Computed values

Crystal & Space group & System & Method & Work function Φ [eV] \\
\hline
(130) LaSc2S4 surface & Cmcm, orthorhombic & - & r2SCAN & 2.86 \\
1T-NbTe2 & P-3m1 & (0001) surface & rev-vdW-DF2 & 4.85 \\